First-principles data

Within r2SCAN, TaIrNiZn (space group #119) is found to have a density of states within about 0.2 eV of the Fermi level of 0.301 states/eV per atom, a mean Fermi velocity of 2.349 10⁵ m/s, a Drude plasma energy (mean over directions) of 1.538 eV, a Drude plasma energy (in the basal plane) of 1.661 eV, a resistivity times mean free path, ρλ (mean over directions) of 85.04 10⁻¹⁶ Ω m² and a resistivity times mean free path, ρλ (in the basal plane) of 83.79 10⁻¹⁶ Ω m².